Computed values

compound & space group & case & method & remark & result \\
\hline
N2H4 adsorbed on Mo(110) precovered with 1.1 PhMe per nm² & - & 1.75 nm² surface supercell & RPBE//rev-vdW-DF2 & the same calculation in rev-vdW-DF2 missed its lab check on clean surfaces; the clean surface's cell may differ in width & change in adsorption energy from the clean surface (positive if weaker) 0.21 eV \\
amorphous InZnO_x (In/Zn = 5/1) & - & In atom (neighbours O at 2.01, 2.07, 2.08 and 2.13 Å; nearest metal In at 3.42 Å; 2.41 Å from the defect) at an O vacancy (charge +2; the missing O was bonded to 4 In; nearest metals In at 2.4 Å, In at 2.4 Å, In at 2.6 Å, In at 2.7 Å and In at 3.6 Å) & DFT (r2SCAN) & not checked against measurements; a learned potential made the glass; without the cell's charged background, about 0.2 eV higher per unit of positive charge; with the core hole its sign may differ & initial-state In 1s binding-energy shift (relative to its element's mean in the defect-free film) 0.46 eV; initial-state In 1s binding-energy shift (relative to the same atom without the defect) 0.52 eV \\
cubic OsAl & Pm$\bar{3}$m, no. 221 & Re solute, element-rich limits at μ$_{i}$ = μ$_{i}$(pure element) or where a vacancy formation energy reaches zero, other compounds neglected & PBEsol on r2SCAN geometries & the same calculation in r2SCAN missed its lab check & equilibrium activation energy of diffusion by Al vacancies, from its most stable site (Os-rich) 7.30 eV; equilibrium activation energy of diffusion by Al vacancies, from its most stable site (Al-rich) 8.97 eV \\
amorphous Al2O3 with 7.2 OH per nm² & - & O atom (bonded to C and Hf; O-C 1.43 Å, O-Hf 1.97 Å; one of 2 alike) of intact adsorbed Hf(OtBu)4, coverage 0.45 per nm² & r2SCAN ΔSCF on r2SCAN+rVV10 geometries & its lab check passed, but had no case like this; one small patch, and a learned potential made the glass; the surface is metastable, as it has a lower form; partly dissociated, with a bond stretched by over 18%; a bond of the surface opens & core-level O 1s binding energy (from the vacuum level of the adsorbate-free surface, calibrated to one measured line) 535.43 eV; core-level O 1s binding-energy shift (relative to the substrate's own line) -0.60 eV; initial-state part of the O 1s shift (relative to the substrate's own line) -0.31 eV; final-state (screening) part of the O 1s shift (relative to the substrate's own line) -0.29 eV \\